DFT results

Calculations on Mo self-diffusion along the Σ5 (210)[001] symmetric tilt grain boundary in bcc Mo with r²SCAN (remark: this method missed its lab check; may depend on the cell's width) yield a Mo vacancy migration energy along [001] of 0.16 eV, a Mo vacancy migration energy along [12̄0] of 1.65 eV, a diffusion barrier of the Mo self-interstitial along [001] of 0.29 eV and a diffusion barrier of the Mo self-interstitial along [12̄0] of 1.30 eV.